DFT results

[r²SCAN+rVV10//rev-vdW-DF2] surface reaction CCH2CHC(ads) + O(ads) → CCHCHC(ads) + OH(ads) on Ru(0001) (remark: not checked against measurements): reaction energy at infinite separation of the adsorbed species = 0.34 eV
[RPBE//r²SCAN+rVV10] bare Mo(110), reaction C2H5S* → C2H5* + S* at a full inhibitor layer of diethyl sulfide (bound by Et2S → C2H5S* + C2H5*; 2.6 per nm²), 1.54 nm² cell (remark: r2SCAN+rVV10 missed its lab check on layers' densities and losses; other bonds change too; the products may lie far above their lowest places; the reference surface relaxed to a lower form): energy of reaction to the adsorbed products = -0.14 eV
[optB88-vdW//r²SCAN+rVV10] amorphous SiO2 with 4.1 OH per nm², reaction O-[C6H15Si]* + MoO2Cl2 → O-MoOCl2(O[C6H15Si])* at a full inhibitor layer of butyl(dimethylamino)dimethylsilane (bound by SiMe2(nBu)(NMe2) + H* → SiC6H15* + C2H7N; 2.1 per nm²), less one molecule per cell,, 1.45 nm² cell (remark: not checked against measurements; one patch of a glass that a learned potential made; the slab has a lower form): reaction energy before product desorption, relative to the separated reactants = -0.62 eV
[r²SCAN+rVV10//rev-vdW-DF2] reaction RhCp(CO)2* + H* → Rh(CO)2* + CpH* on Rh(111) (remark: this method puts whole depositions too far uphill; the slab's lower magnetic state isn't used): reaction energy at infinite separation of the adsorbed species = -0.32 eV
[r²SCAN+rVV10//rev-vdW-DF2] surface reaction CH3I* → CH3* + I* on the Ni-terminated δ-Ni2Si(100) surface (axes b < a < c) (remark: not checked against measurements): reaction energy at infinite separation of the adsorbed species = -1.38 eV
[optB88-vdW//rev-vdW-DF2] CH3CH2CH3* → CH3CH2CH2* + H* on the Al-terminated θ-CuAl2(001) surface (remark: not checked against measurements): reaction energy at infinite separation of the adsorbed species = 0.21 eV
[rev-vdW-DF2//r²SCAN+rVV10] Si0.5Ge0.5(001)-(2×1) at the Si in-plane lattice parameter (ε = −2.0%), otherwise clean, reaction SiH2CH3* → SiH(CH3)* + H* (decomposition of an adsorbed fragment; the group's H moves to a surface Si atom that is three or more bonds from its site, and its Si atom bonds to a surface Ge atom that is two bonds from its site) at the two atoms of one dimer (Si-SiH2CH3 and Si-H), in-plane supercell area 2.36 nm² (remark: not checked against measurements; one random arrangement of the alloy): E_rxn to the product, at the best site located = -0.31 eV
[rev-vdW-DF2//r²SCAN+rVV10] clean m-HfO2(-111), etch step *HfCl + HCl(g) → *HfCl-Cl + H (on 1 O) (HCl splitting its H-Cl bond; once the site has reacted with 1 HCl), 1.31 nm² slab cell (remark: not checked against measurements; other bonds change too; the product isn't quite the equation's): reaction energy relative to the separated reactants = -0.81 eV